Computed values

With WC, we obtain for a Ta2NbAl9(100) slab (C2/m, no. 12) (12.7 Å film) (remark: doubtful: it includes the strain energy of another functional's geometry) a surface energy of 2.50 J/m².

Calculations on the (010) surface of WP2 (Cmc21) (22.4 Å film) with PBEsol (remark: doubtful: it includes the strain energy of another functional's geometry) yield a surface energy of 1.70 J/m².

Calculations on a delafossite copper indium oxide(11-20) slab (R-3m, no. 166) (8.4 Å film) with r2SCAN yield a surface energy of 1.09 J/m².

With PBE, we obtain for an α-iron(001) slab (18.4 Å film) a surface energy of 2.52 J/m². As measured, Fe (Im-3m) has a mean surface energy of 2 J/m².

With PET-MAD-S 1.6 (machine-learned potential), we obtain for an Y2AlSi2(100) slab (Immm, no. 71) (4.1 Å film) a surface energy of 1.37 J/m².

Calculations on a CoCu(11-20) slab (P-6m2, no. 187) (6.1 Å film) with MEAM (force field) yield a surface energy of 1.70 J/m².

With PBE, we obtain for a Na3As-type sodium phosphide(0001) slab (17.5 Å film) a surface energy of 0.32 J/m².

With r2SCAN, we obtain for an Y2PtZn(110) slab (P4/mmm, no. 123) (7.5 Å film) a surface energy of 1.18 J/m².

With PBE+D3(BJ), we obtain for an ordered In0.2Ga0.4Al0.4Sb(11-20) slab (R3m, no. 160) (6.6 Å film) (remark: doubtful: it includes the strain energy of another functional's geometry) a surface energy of 0.67 J/m².

Calculations on an ordered W0.5Mo0.5Si2(100) slab (Cmmm, no. 65) (4.6 Å film) with PBE yield a surface energy of 2.18 J/m².

Calculations on a CaAg(010) slab (Cmcm, no. 63) (17.1 Å film) with r2SCAN (remark: doubtful: it includes the strain energy of another functional's geometry) yield a surface energy of 0.59 J/m².

Calculations on the (001) surface of karrooite (MgTi2O5) (Cmcm) (5.0 Å film) with SevenNet-l3i5 (machine-learned potential) yield a surface energy of 1.11 J/m².

With WC, we obtain for a η2-AlCu(100) slab (15.9 Å film) (remark: doubtful: it includes the strain energy of another functional's geometry) a surface energy of 1.89 J/m².

Calculations on a fluorite-type cobalt disilicide(111) slab (Fm-3m, no. 225) (12.3 Å film) with MACE-MPA-0 (machine-learned potential) yield a surface energy of 1.51 J/m².

Calculations on a rutile germanium dioxide(001) slab (4.3 Å film) with MACE-MPA-0 (machine-learned potential) yield a surface energy of 1.98 J/m².

Calculations on a PdNiSi2(010) slab (P2_1/m, no. 11) (3.4 Å film) with PBE yield a surface energy of 1.43 J/m².